Relaxed structures from a DFT study of Be on Si's site at the Si core of the basal 30° Shockley partial in SiC (P63mc)

They can include metastable forms and reference structures, such as a clean host or a free molecule. Learned potentials proposed many of the starting structures, and made any amorphous part.

The defect in the dipole's cell (BeC448Si447, charge -2), relaxed in r2SCAN:
896
Lattice="19.1785 -20.1684 -0.681 18.2296 20.1684 0.7312 0 0 12.3107" pbc="T T T"
Si 11.871 0.265 0.047
Si 17.153 0.311 0.033
Si 20.831 -2.188 0.142
C 15.396 -0.33 0.088
C 17.268 -17.957 0.191
Si 20.833 -17.332 0.195
C 20.887 -15.442 0.249
C 20.899 -5.352 0.245
Si 19.112 -4.723 0.231
C 19.055 -2.831 0.16
C 24.433 -2.796 0.188
Si 15.496 -2.218 0.195
Si 26.195 -2.077 0.204
C 15.551 -15.435 0.284
Si 19.111 -14.809 0.259
C 19.141 -12.913 0.29
C 24.502 -12.927 0.315
Si 15.582 -12.289 0.324
Si 20.925 -12.287 0.292
C 15.593 -10.404 0.325
C 20.933 -10.398 0.303
Si 17.369 -9.771 0.302
Si 22.715 -9.758 0.325
C 17.363 -7.879 0.285
C 22.707 -7.861 0.32
Si 15.584 -7.26 0.299
Si 20.922 -7.238 0.286
C 15.564 -5.375 0.273
Si 13.785 -4.756 0.312
Si 24.475 -4.677 0.284
C 13.743 -2.862 0.276
Si 10.251 -2.319 0.337
C 13.806 -12.904 0.363
C 10.258 -10.391 0.426
C 26.288 -10.404 0.386
Si 12.036 -9.777 0.375
C 12.034 -7.892 0.356
Si 10.254 -7.287 0.417
Si 26.284 -7.201 0.396
C 10.25 -5.413 0.421
C 26.281 -5.299 0.364
Si 28.071 -9.764 0.452
C 28.067 -7.856 0.479
Si 8.48 -4.786 0.496
Si 29.891 -4.693 0.547
C 8.487 -2.906 0.535
C 31.674 -5.351 0.598
C 29.94 -2.801 0.606
Si 8.668 0.248 0.592
C 3.22 -2.844 0.666
Si 4.997 -2.222 0.65
Si 31.745 -2.187 0.691
C 5.073 -0.327 0.748
C 31.876 -0.295 0.836
Si 3.324 0.313 0.777
Si 35.416 0.32 0.837
Si 30.12 0.342 0.907
C 3.424 2.203 0.873
Si 7.05 2.788 0.938
C 8.848 2.115 0.989
C 30.2 2.242 1.021
Si 33.733 2.843 0.96
C 7.09 4.685 0.996
Si 5.303 5.34 0.965
Si 7.112 7.863 1.041
Si 28.463 2.952 1.137
Si 10.7 5.297 1.123
Si 32.012 5.371 1.068
C 10.69 7.211 1.125
C 28.489 4.822 1.16
Si 26.703 5.41 1.238
C 26.709 7.298 1.23
Si 12.474 7.853 1.207
Si 28.485 7.899 1.171
C 12.465 9.753 1.217
Si 24.927 10.396 1.227
C 24.929 12.281 1.223
Si 12.471 12.926 1.25
C 24.994 2.279 1.296
C 12.498 4.683 1.259
C 23.175 4.761 1.319
Si 16.082 5.348 1.328
Si 21.411 5.37 1.342
C 16.053 7.246 1.284
C 21.381 7.268 1.309
Si 17.83 7.874 1.304
Si 23.155 7.892 1.284
C 17.818 9.765 1.293
C 23.149 9.777 1.265
Si 14.249 10.39 1.262
Si 19.598 10.398 1.292
C 14.254 12.29 1.283
C 19.604 12.293 1.299
Si 17.828 12.915 1.308
Si 23.159 12.907 1.269
C 17.853 14.805 1.34
C 23.174 14.792 1.301
Si 16.079 15.439 1.339
Si 21.41 15.43 1.337
Be 25.048 0.37 1.406
C 14.341 2.19 1.423
C 19.707 2.216 1.428
Si 12.527 2.786 1.355
Si 17.927 2.834 1.427
Si 23.26 2.848 1.365
C 17.866 4.726 1.359
C 16.132 17.334 1.401
Si 17.919 17.964 1.417
C 23.349 -0.288 1.527
Si 19.822 0.318 1.536
C 18.002 19.859 1.495
C 18.061 -0.32 1.576
Si 14.457 0.298 1.601
C 19.93 -17.959 1.72
Si 18.163 -17.329 1.738
C 16.396 -2.845 1.733
C 21.737 -2.822 1.698
Si 18.158 -2.207 1.687
Si 23.521 -2.119 1.688
C 12.664 -0.352 1.695
C 18.215 -15.439 1.792
Si 16.443 -14.807 1.822
Si 21.791 -14.814 1.797
C 21.819 -12.916 1.828
Si 18.25 -12.289 1.834
C 18.26 -10.401 1.84
Si 20.04 -9.765 1.839
C 14.695 -7.881 1.847
C 20.032 -7.871 1.826
Si 18.251 -7.249 1.817
C 18.228 -5.364 1.782
C 23.584 -5.334 1.822
Si 16.446 -4.737 1.793
Si 21.789 -4.704 1.777
C 27.212 -2.722 1.822
Si 12.831 -2.234 1.808
C 16.471 -12.913 1.854
Si 12.921 -12.279 1.912
Si 23.606 -12.291 1.851
C 12.928 -10.398 1.906
C 23.61 -10.396 1.87
Si 14.702 -9.772 1.867
Si 25.394 -9.755 1.915
C 25.389 -7.848 1.923
Si 12.915 -7.267 1.883
Si 23.6 -7.221 1.863
C 12.895 -5.379 1.867
Si 11.115 -4.759 1.944
Si 27.188 -4.637 1.908
Si 9.364 -9.778 1.974
C 9.363 -7.899 1.962
Si 7.59 -7.279 2.022
Si 28.964 -7.218 2.036
C 7.598 -5.401 2.045
C 11.068 -2.832 1.951
C 28.976 -5.32 2.054
Si 5.839 -4.751 2.105
Si 7.665 -2.259 2.117
Si 29.04 -2.151 2.147
Si 32.578 -4.72 2.161
C 5.876 -2.856 2.163
C 32.632 -2.825 2.229
Si 2.346 -2.209 2.216
C 7.826 -0.367 2.195
Si 34.426 -2.2 2.267
C 2.419 -0.313 2.293
Si 0.664 0.319 2.316
Si 6.025 0.287 2.277
Si 27.576 0.525 2.332
C 29.265 -0.291 2.448
C 34.519 -0.305 2.365
Si 32.753 0.327 2.399
C 6.125 2.175 2.445
Si 4.343 2.821 2.429
C 32.843 2.219 2.494
C 4.394 4.713 2.487
Si 9.783 2.727 2.62
Si 31.081 2.856 2.561
C 9.791 4.645 2.626
C 31.124 4.749 2.612
Si 8.001 5.311 2.56
C 8.008 7.221 2.586
C 27.611 2.359 2.694
Si 29.362 5.41 2.69
C 29.376 7.294 2.702
Si 9.793 7.851 2.654
C 9.788 9.754 2.681
Si 11.569 10.394 2.747
Si 25.83 2.888 2.784
C 25.829 4.792 2.799
Si 13.398 5.329 2.8
Si 24.058 5.388 2.838
C 13.376 7.23 2.761
C 24.043 7.283 2.82
Si 15.156 7.865 2.811
Si 20.496 7.882 2.845
Si 25.818 7.897 2.776
C 15.144 9.759 2.807
C 20.486 9.772 2.83
C 25.816 9.777 2.758
Si 16.927 10.394 2.829
Si 22.263 10.4 2.809
C 11.57 12.299 2.774
C 16.932 12.291 2.843
C 22.268 12.291 2.811
Si 15.152 12.916 2.831
Si 20.496 12.914 2.839
C 11.607 2.136 2.897
C 22.357 2.232 2.925
Si 20.591 2.842 2.949
C 15.192 4.713 2.868
C 20.527 4.737 2.893
Si 18.751 5.358 2.89
C 18.721 7.256 2.85
C 15.178 14.808 2.863
C 20.517 14.802 2.87
Si 18.748 15.436 2.888
C 18.795 17.33 2.946
C 26.095 -0.272 3.042
Si 22.479 0.327 3.014
C 17.038 2.206 2.976
Si 15.244 2.823 2.951
C 15.405 -0.334 3.133
C 20.701 -0.306 3.099
Si 17.157 0.31 3.089
C 19.052 -2.832 3.241
Si 20.826 -2.19 3.21
C 17.268 -17.957 3.268
Si 20.834 -17.333 3.271
C 20.887 -15.442 3.326
Si 19.111 -14.809 3.336
C 15.565 -5.376 3.347
C 20.898 -5.353 3.323
Si 19.111 -4.724 3.309
C 13.744 -2.867 3.333
C 24.455 -2.786 3.264
Si 15.496 -2.222 3.259
Si 26.244 -2.085 3.285
Si 11.794 0.254 3.295
C 15.552 -15.434 3.361
C 13.807 -12.904 3.44
C 19.141 -12.914 3.368
C 24.5 -12.923 3.392
Si 15.583 -12.289 3.4
Si 20.925 -12.288 3.369
C 15.593 -10.404 3.399
C 20.933 -10.398 3.381
Si 17.37 -9.771 3.379
Si 22.715 -9.759 3.402
C 12.034 -7.893 3.433
C 17.363 -7.879 3.361
C 22.707 -7.862 3.397
Si 15.585 -7.26 3.376
Si 20.921 -7.238 3.363
C 26.284 -5.3 3.439
Si 13.786 -4.758 3.384
Si 24.482 -4.673 3.356
C 10.257 -10.39 3.504
C 26.288 -10.404 3.463
Si 12.036 -9.777 3.451
Si 28.071 -9.765 3.529
Si 10.254 -7.289 3.485
Si 26.285 -7.202 3.471
C 10.249 -5.416 3.492
C 28.068 -7.857 3.556
Si 8.477 -4.792 3.584
Si 29.889 -4.696 3.628
C 8.475 -2.917 3.646
Si 10.23 -2.317 3.598
C 31.673 -5.352 3.676
C 3.22 -2.844 3.737
C 29.936 -2.805 3.697
Si 4.999 -2.222 3.72
Si 31.74 -2.185 3.775
C 5.082 -0.326 3.792
Si 3.328 0.312 3.834
Si 8.595 0.263 3.841
C 31.856 -0.293 3.931
Si 35.418 0.321 3.914
C 3.427 2.202 3.948
Si 30.083 0.347 3.992
Si 7.036 2.803 4.023
Si 33.733 2.844 4.036
Si 5.299 5.345 4.043
C 8.812 2.139 4.086
C 30.2 2.239 4.105
C 7.082 4.695 4.075
Si 32.013 5.371 4.144
Si 7.111 7.863 4.119
C 10.218 -0.507 4.159
Si 28.457 2.915 4.213
C 28.485 4.799 4.241
Si 10.701 5.298 4.197
C 10.691 7.211 4.201
Si 28.485 7.901 4.249
C 12.503 4.688 4.33
Si 26.707 5.407 4.311
C 26.711 7.295 4.31
Si 12.474 7.853 4.284
C 12.465 9.752 4.295
C 23.15 9.777 4.343
Si 14.249 10.39 4.34
Si 24.927 10.397 4.303
C 24.929 12.282 4.299
Si 12.471 12.925 4.327
Si 23.159 12.907 4.345
C 24.998 2.258 4.381
Si 12.54 2.796 4.426
Si 23.231 2.853 4.436
C 17.864 4.725 4.437
C 23.183 4.753 4.397
Si 16.08 5.347 4.406
Si 21.41 5.368 4.417
C 16.052 7.245 4.362
C 21.384 7.265 4.386
Si 17.83 7.874 4.382
Si 23.156 7.892 4.359
C 17.818 9.765 4.37
Si 19.598 10.397 4.37
C 14.254 12.29 4.36
C 19.604 12.293 4.378
Si 17.828 12.915 4.386
C 17.853 14.805 4.418
C 23.174 14.793 4.373
Si 16.079 15.439 4.417
Si 21.41 15.431 4.412
Si 25.134 0.356 4.46
C 14.358 2.191 4.495
C 19.704 2.216 4.506
Si 17.922 2.833 4.505
C 16.133 17.334 4.478
Si 17.92 17.964 4.495
C 23.367 -0.288 4.587
Si 19.807 0.319 4.611
C 18.002 19.859 4.574
C 18.041 -0.319 4.658
Si 14.541 0.297 4.663
C 19.933 -17.96 4.797
Si 18.164 -17.33 4.815
C 16.384 -2.842 4.812
C 21.736 -2.819 4.772
Si 18.15 -2.206 4.764
Si 23.516 -2.164 4.755
C 12.848 -0.366 4.751
C 18.215 -15.44 4.87
Si 16.443 -14.807 4.9
Si 21.788 -14.81 4.875
C 16.471 -12.912 4.931
C 21.817 -12.914 4.906
Si 18.25 -12.289 4.912
Si 23.606 -12.291 4.93
C 18.26 -10.401 4.918
C 23.61 -10.396 4.948
Si 14.707 -9.778 4.944
Si 20.039 -9.765 4.917
C 14.706 -7.894 4.925
C 20.03 -7.871 4.904
Si 18.249 -7.25 4.895
Si 23.6 -7.223 4.938
C 12.929 -5.419 4.945
C 18.224 -5.363 4.859
C 23.585 -5.335 4.896
Si 16.441 -4.736 4.871
Si 21.789 -4.709 4.852
C 27.205 -2.747 4.914
Si 12.877 -2.261 4.882
Si 12.922 -12.278 4.989
C 12.929 -10.397 4.983
Si 25.394 -9.755 4.993
C 9.365 -7.891 5.04
C 25.389 -7.848 5
Si 12.931 -7.287 4.961
Si 11.156 -4.838 5.018
Si 27.188 -4.653 4.989
C 11.168 -3.008 5.02
Si 9.366 -9.774 5.052
Si 7.588 -7.28 5.101
Si 28.965 -7.223 5.114
C 7.59 -5.405 5.125
C 28.976 -5.327 5.133
Si 5.829 -4.757 5.183
Si 32.58 -4.722 5.237
C 5.844 -2.869 5.243
Si 7.602 -2.252 5.199
Si 29.014 -2.151 5.226
C 32.637 -2.828 5.304
Si 2.353 -2.209 5.293
Si 34.429 -2.2 5.343
C 7.615 -0.357 5.295
C 2.438 -0.313 5.37
C 34.526 -0.306 5.44
Si 0.672 0.318 5.393
Si 5.929 0.303 5.368
C 29.161 -0.266 5.515
Si 32.766 0.329 5.468
C 6.101 2.189 5.525
Si 4.332 2.832 5.51
C 32.846 2.221 5.57
Si 31.087 2.859 5.634
C 4.388 4.721 5.566
Si 8.003 5.312 5.637
Si 9.801 2.74 5.688
C 9.797 4.653 5.703
C 31.126 4.751 5.688
C 8.008 7.222 5.663
Si 9.793 7.851 5.731
C 27.589 2.37 5.772
Si 29.366 5.414 5.758
C 13.374 7.228 5.84
C 29.378 7.295 5.776
C 9.788 9.754 5.758
C 25.816 9.779 5.835
Si 11.57 10.393 5.824
C 10.245 -0.515 5.9
Si 25.83 2.918 5.886
C 15.19 4.713 5.949
C 25.822 4.796 5.875
Si 13.396 5.325 5.881
Si 24.052 5.393 5.918
C 18.722 7.255 5.928
C 24.043 7.284 5.897
Si 15.155 7.864 5.889
Si 20.497 7.881 5.923
Si 25.819 7.899 5.852
C 15.144 9.758 5.885
C 20.487 9.771 5.907
Si 16.926 10.393 5.907
Si 22.264 10.4 5.886
C 11.571 12.298 5.851
C 16.932 12.29 5.92
C 22.269 12.292 5.888
Si 15.152 12.915 5.909
Si 20.496 12.914 5.917
C 15.179 14.807 5.94
C 20.518 14.803 5.948
C 11.638 2.154 5.956
C 22.36 2.23 6.005
Si 15.24 2.822 6.031
Si 20.585 2.843 6.028
C 20.529 4.736 5.97
Si 18.751 5.358 5.967
Si 18.749 15.436 5.966
C 18.798 17.331 6.023
C 25.938 -0.286 6.057
Si 22.469 0.332 6.106
Si 27.578 0.547 6.131
C 17.035 2.207 6.058
C 15.396 -0.33 6.244
C 20.709 -0.31 6.167
Si 11.871 0.265 6.203
Si 17.151 0.311 6.188
C 17.268 -17.957 6.345
C 19.054 -2.833 6.315
C 24.433 -2.801 6.345
Si 15.495 -2.218 6.349
Si 20.825 -2.195 6.288
Si 20.833 -17.332 6.35
C 15.552 -15.435 6.439
C 20.887 -15.442 6.404
Si 19.111 -14.809 6.414
C 19.141 -12.913 6.446
Si 20.925 -12.288 6.447
C 17.363 -7.879 6.441
Si 20.921 -7.239 6.441
C 15.564 -5.375 6.428
C 20.898 -5.352 6.4
Si 19.11 -4.725 6.386
Si 24.474 -4.69 6.436
C 13.743 -2.862 6.432
Si 26.21 -2.131 6.355
C 13.806 -12.904 6.518
C 24.502 -12.927 6.47
Si 15.583 -12.289 6.479
C 15.593 -10.404 6.48
C 20.933 -10.398 6.459
C 26.288 -10.404 6.541
Si 12.036 -9.777 6.53
Si 17.369 -9.771 6.458
Si 22.715 -9.758 6.48
C 12.034 -7.893 6.512
C 22.707 -7.861 6.475
Si 15.584 -7.26 6.455
C 26.281 -5.304 6.521
Si 13.785 -4.756 6.467
Si 10.251 -2.318 6.493
C 10.257 -10.391 6.581
Si 28.071 -9.765 6.608
C 28.067 -7.857 6.635
Si 10.254 -7.287 6.572
Si 26.284 -7.207 6.551
C 10.25 -5.413 6.577
Si 8.48 -4.786 6.651
Si 29.892 -4.697 6.701
C 8.487 -2.906 6.691
Si 8.668 0.248 6.747
C 31.674 -5.352 6.754
C 3.22 -2.844 6.821
C 29.942 -2.803 6.763
Si 4.997 -2.222 6.806
Si 31.748 -2.191 6.847
C 5.073 -0.327 6.904
Si 3.324 0.313 6.932
C 31.879 -0.297 6.991
Si 35.417 0.321 6.991
C 3.424 2.203 7.029
Si 30.131 0.341 7.061
C 8.848 2.115 7.145
Si 7.05 2.788 7.093
Si 33.733 2.844 7.114
Si 5.303 5.34 7.12
C 30.201 2.241 7.177
C 7.09 4.685 7.151
Si 32.013 5.371 7.222
Si 7.112 7.863 7.197
Si 28.471 2.964 7.292
C 28.49 4.826 7.315
Si 10.7 5.297 7.278
C 10.69 7.211 7.28
Si 28.487 7.899 7.326
C 12.498 4.683 7.415
Si 26.707 5.413 7.393
C 16.053 7.246 7.439
C 26.709 7.297 7.385
Si 12.474 7.853 7.362
Si 23.156 7.892 7.439
C 12.465 9.752 7.372
C 17.818 9.765 7.448
C 23.15 9.776 7.42
Si 14.249 10.39 7.418
Si 19.598 10.397 7.447
Si 24.927 10.396 7.382
C 14.254 12.29 7.438
C 24.929 12.281 7.378
Si 12.472 12.925 7.405
Si 23.159 12.907 7.425
C 24.998 2.253 7.468
Si 12.527 2.786 7.51
Si 23.226 2.858 7.526
C 17.866 4.726 7.514
C 23.182 4.753 7.476
Si 16.081 5.348 7.484
Si 21.408 5.368 7.497
C 21.384 7.265 7.464
Si 17.831 7.874 7.46
C 19.604 12.293 7.455
Si 17.828 12.915 7.464
C 17.853 14.805 7.495
C 23.174 14.792 7.456
Si 16.079 15.439 7.494
Si 21.41 15.43 7.492
Si 25.074 0.348 7.596
C 14.341 2.19 7.579
C 19.707 2.216 7.584
Si 17.924 2.835 7.583
C 16.132 17.334 7.555
Si 17.92 17.964 7.572
C 18.002 19.859 7.65
C 18.061 -0.32 7.731
C 23.339 -0.296 7.684
Si 19.816 0.32 7.692
Si 18.156 -2.208 7.843
Si 23.507 -2.176 7.849
Si 14.456 0.298 7.757
C 19.93 -17.959 7.875
Si 18.163 -17.329 7.893
C 18.215 -15.439 7.948
C 18.227 -5.364 7.937
Si 16.445 -4.738 7.949
Si 21.786 -4.712 7.933
C 16.395 -2.845 7.888
C 21.731 -2.821 7.853
C 12.663 -0.352 7.85
Si 16.443 -14.807 7.978
Si 21.791 -14.814 7.952
C 16.471 -12.913 8.009
C 21.819 -12.916 7.984
Si 18.251 -12.289 7.989
Si 23.606 -12.291 8.007
C 18.26 -10.401 7.995
C 23.61 -10.396 8.025
Si 14.702 -9.772 8.022
Si 20.04 -9.765 7.994
C 14.695 -7.881 8.003
C 20.032 -7.871 7.981
Si 12.915 -7.267 8.039
Si 18.25 -7.25 7.973
Si 23.599 -7.224 8.019
C 12.895 -5.379 8.023
C 23.583 -5.334 7.979
C 27.207 -2.722 7.982
Si 12.831 -2.234 7.963
Si 12.922 -12.278 8.068
C 12.928 -10.398 8.061
Si 9.364 -9.777 8.129
Si 25.394 -9.756 8.071
C 9.363 -7.899 8.117
C 25.388 -7.849 8.079
Si 11.115 -4.759 8.099
Si 27.188 -4.647 8.066
C 11.068 -2.832 8.106
Si 7.59 -7.278 8.177
Si 28.964 -7.22 8.192
C 7.598 -5.401 8.2
C 28.976 -5.32 8.21
Si 5.839 -4.751 8.26
Si 32.579 -4.72 8.317
C 5.876 -2.856 8.319
Si 7.665 -2.259 8.273
Si 29.047 -2.159 8.304
C 32.633 -2.825 8.384
Si 2.346 -2.209 8.371
Si 34.428 -2.2 8.422
C 7.826 -0.367 8.351
C 2.419 -0.313 8.448
Si 6.025 0.287 8.432
C 34.521 -0.306 8.519
Si 0.664 0.319 8.471
Si 27.629 0.547 8.498
C 29.275 -0.294 8.608
Si 32.757 0.328 8.555
C 6.125 2.175 8.6
C 32.844 2.22 8.648
Si 4.343 2.821 8.585
C 4.394 4.713 8.643
Si 31.085 2.858 8.719
Si 8.001 5.311 8.715
C 8.008 7.221 8.741
Si 9.783 2.727 8.776
C 9.791 4.645 8.781
C 31.125 4.75 8.767
Si 29.365 5.413 8.847
Si 9.793 7.851 8.809
C 9.788 9.754 8.836
C 27.619 2.369 8.855
C 25.828 4.791 8.95
C 13.376 7.23 8.916
C 29.377 7.295 8.856
Si 25.819 7.899 8.931
C 25.815 9.778 8.912
Si 11.57 10.394 8.902
C 11.57 12.299 8.929
Si 25.846 2.91 8.985
C 15.192 4.713 9.023
C 20.528 4.736 9.049
Si 13.398 5.329 8.956
Si 18.75 5.358 9.046
Si 24.056 5.39 9.001
C 18.721 7.255 9.005
C 24.044 7.282 8.975
Si 15.156 7.865 8.967
Si 20.497 7.881 9.001
C 15.144 9.758 8.963
C 20.486 9.771 8.985
Si 16.927 10.394 8.984
Si 22.263 10.4 8.964
C 16.932 12.291 8.998
C 22.268 12.291 8.966
Si 15.152 12.916 8.987
Si 20.496 12.914 8.994
C 15.179 14.808 9.018
C 20.517 14.802 9.025
Si 18.748 15.436 9.043
C 26.051 -0.241 9.14
C 11.607 2.136 9.052
C 17.038 2.206 9.131
C 22.356 2.231 9.085
Si 15.244 2.823 9.106
Si 20.583 2.843 9.11
C 18.795 17.33 9.101
C 20.7 -0.31 9.25
Si 17.156 0.31 9.246
Si 22.456 0.333 9.213
C 15.405 -0.334 9.288
C 17.269 -17.957 9.423
Si 20.834 -17.333 9.426
C 19.052 -2.832 9.396
C 24.45 -2.785 9.421
Si 15.496 -2.222 9.415
Si 20.823 -2.194 9.374
C 15.552 -15.434 9.516
C 20.887 -15.442 9.481
Si 19.111 -14.809 9.492
C 19.141 -12.914 9.523
C 24.5 -12.924 9.548
Si 20.925 -12.288 9.524
C 20.932 -10.398 9.536
Si 17.37 -9.771 9.535
C 17.363 -7.879 9.517
Si 15.585 -7.26 9.532
Si 20.92 -7.239 9.52
C 15.564 -5.375 9.502
C 20.897 -5.352 9.479
Si 13.786 -4.758 9.54
Si 19.109 -4.725 9.465
Si 24.481 -4.68 9.516
C 13.744 -2.867 9.488
Si 26.239 -2.104 9.451
Si 11.794 0.254 9.451
C 13.806 -12.904 9.595
Si 15.583 -12.289 9.555
C 15.593 -10.404 9.555
C 26.288 -10.404 9.619
Si 12.036 -9.776 9.607
Si 22.715 -9.759 9.558
C 12.034 -7.892 9.589
C 22.706 -7.862 9.553
Si 10.254 -7.289 9.641
Si 26.285 -7.204 9.628
C 10.249 -5.416 9.647
C 26.283 -5.3 9.596
C 10.258 -10.389 9.66
Si 28.071 -9.765 9.685
C 28.067 -7.856 9.712
Si 8.477 -4.792 9.74
C 31.673 -5.351 9.832
Si 29.89 -4.696 9.786
C 8.475 -2.917 9.801
Si 10.23 -2.317 9.753
C 3.22 -2.844 9.893
C 29.937 -2.804 9.852
Si 4.999 -2.222 9.875
Si 31.743 -2.185 9.931
C 5.082 -0.326 9.947
Si 3.328 0.312 9.989
Si 8.594 0.263 9.997
C 31.863 -0.293 10.085
Si 35.419 0.321 10.07
C 3.427 2.202 10.103
Si 30.095 0.349 10.162
C 8.812 2.139 10.241
Si 7.036 2.803 10.178
Si 33.734 2.844 10.192
C 7.082 4.695 10.231
Si 5.299 5.345 10.198
C 10.218 -0.507 10.315
C 30.203 2.241 10.26
Si 32.013 5.371 10.3
Si 7.111 7.863 10.275
Si 28.463 2.921 10.386
C 28.486 4.804 10.395
Si 10.701 5.298 10.353
C 10.691 7.211 10.356
Si 12.474 7.853 10.439
Si 28.486 7.902 10.404
C 25 2.263 10.541
C 12.503 4.688 10.486
Si 26.709 5.411 10.475
C 16.052 7.245 10.517
C 21.384 7.266 10.542
C 26.711 7.298 10.461
Si 17.83 7.874 10.538
Si 23.156 7.893 10.517
C 12.465 9.752 10.45
C 17.818 9.765 10.525
C 23.15 9.777 10.497
Si 14.249 10.39 10.495
Si 19.598 10.397 10.525
Si 24.927 10.397 10.459
C 14.254 12.29 10.516
C 19.604 12.293 10.533
C 24.93 12.282 10.454
Si 12.471 12.925 10.483
Si 17.828 12.915 10.542
Si 23.159 12.907 10.5
C 23.174 14.793 10.529
Si 12.54 2.796 10.582
Si 23.231 2.855 10.609
C 17.864 4.725 10.592
C 23.182 4.754 10.553
Si 16.08 5.347 10.562
Si 21.41 5.368 10.576
C 17.853 14.805 10.573
Si 16.08 15.439 10.572
Si 21.41 15.431 10.567
C 16.133 17.334 10.633
C 23.366 -0.285 10.744
Si 25.131 0.362 10.69
C 14.358 2.191 10.651
C 19.704 2.216 10.663
Si 17.922 2.833 10.662
Si 17.92 17.964 10.65
C 18.003 19.859 10.729
C 18.042 -0.318 10.811
Si 14.541 0.297 10.819
Si 19.809 0.319 10.777
C 21.737 -2.817 10.928
Si 18.15 -2.206 10.923
Si 23.516 -2.16 10.929
C 12.848 -0.366 10.907
C 19.933 -17.96 10.952
Si 18.164 -17.33 10.971
C 18.215 -15.44 11.026
Si 21.788 -14.81 11.031
C 18.224 -5.363 11.015
Si 16.441 -4.736 11.027
Si 21.789 -4.707 11.011
C 16.385 -2.842 10.967
Si 12.877 -2.261 11.037
Si 16.443 -14.807 11.056
C 16.47 -12.912 11.087
C 21.817 -12.914 11.062
Si 12.921 -12.278 11.145
Si 18.25 -12.289 11.067
Si 23.606 -12.291 11.085
C 12.929 -10.397 11.139
C 18.26 -10.401 11.073
C 23.61 -10.396 11.104
Si 14.707 -9.778 11.1
Si 20.039 -9.765 11.072
Si 25.394 -9.755 11.149
C 14.706 -7.893 11.08
C 20.03 -7.871 11.059
Si 12.931 -7.287 11.116
Si 18.249 -7.249 11.051
Si 23.6 -7.222 11.096
C 12.929 -5.419 11.1
C 23.584 -5.333 11.053
Si 27.186 -4.644 11.146
C 27.199 -2.735 11.064
Si 9.366 -9.774 11.208
C 9.366 -7.891 11.195
C 25.389 -7.847 11.156
Si 11.156 -4.838 11.173
C 11.168 -3.008 11.176
Si 7.589 -7.28 11.256
Si 28.964 -7.22 11.27
C 7.59 -5.405 11.281
C 28.974 -5.324 11.289
Si 5.829 -4.757 11.339
Si 32.58 -4.721 11.394
C 5.844 -2.869 11.398
Si 7.602 -2.252 11.354
Si 2.353 -2.209 11.449
Si 29.013 -2.139 11.382
C 32.637 -2.828 11.46
Si 34.429 -2.2 11.499
C 7.614 -0.357 11.451
C 2.438 -0.313 11.525
Si 0.672 0.317 11.548
Si 5.928 0.303 11.524
C 34.527 -0.306 11.595
Si 32.766 0.329 11.626
C 29.168 -0.259 11.664
C 6.101 2.189 11.68
C 32.847 2.221 11.726
Si 4.332 2.832 11.665
C 4.388 4.721 11.721
Si 9.801 2.74 11.843
Si 31.087 2.859 11.794
C 31.126 4.751 11.844
Si 8.003 5.312 11.792
C 8.008 7.222 11.819
C 27.586 2.375 11.925
C 9.797 4.653 11.858
Si 29.364 5.413 11.918
C 29.377 7.296 11.931
Si 9.793 7.851 11.887
C 9.788 9.754 11.914
C 25.825 4.806 12.022
Si 13.396 5.325 12.037
C 13.374 7.228 11.995
Si 15.155 7.864 12.045
Si 25.818 7.898 12.008
C 15.144 9.758 12.04
C 25.817 9.78 11.99
Si 11.57 10.394 11.98
Si 22.264 10.4 12.042
C 11.57 12.299 12.007
C 22.269 12.292 12.043
C 10.245 -0.515 12.056
C 11.638 2.154 12.112
Si 25.818 2.913 12.079
C 15.19 4.713 12.104
C 20.528 4.736 12.125
Si 18.752 5.357 12.123
Si 24.054 5.394 12.08
C 18.721 7.255 12.083
C 24.042 7.287 12.052
Si 20.496 7.882 12.079
C 20.486 9.772 12.062
Si 16.926 10.393 12.062
C 16.932 12.291 12.075
Si 15.152 12.916 12.064
Si 20.496 12.914 12.072
C 15.179 14.807 12.096
C 20.518 14.803 12.103
Si 18.749 15.436 12.121
C 25.954 -0.285 12.188
C 17.036 2.206 12.213
C 22.36 2.23 12.162
Si 15.241 2.822 12.187
Si 20.593 2.84 12.187
C 18.798 17.332 12.179
C 20.712 -0.306 12.319
Si 22.499 0.327 12.308
Si 27.558 0.546 12.295
